With rev-vdW-DF2, we obtain for the step AlH(CH3)2* → Al(CH3)2* + H* on Cp-precovered Al3Sc(111) (Al/Sc termination, 3.0 Cp nm⁻²) (slab cell with a surface area of 2.03 nm²) (remark: the surface itself rearranges; may include a further rebuilding of the surface) a breaking Al-H bond distance at the TS of 2.22 Å, a magnitude of the imaginary frequency at the transition state in the rigid-slab approximation of 278 cm-1, a net QTAIM charge on the adsorbate in the transition state of -0.99 e and a ZPE correction to Ea,fwd of -0.07 eV. With rev-vdW-DF2, we obtain for AlH3* → AlH2* + H*, Al/Cu-terminated θ-CuAl2(101) a breaking Al-H bond distance at the TS of 2.49 Å, a magnitude of the imaginary frequency at the transition state in the rigid-slab approximation of 34 cm-1, a net QTAIM charge on the adsorbate in the transition state of -0.36 e and a ZPE correction to Ea,fwd of -0.05 eV.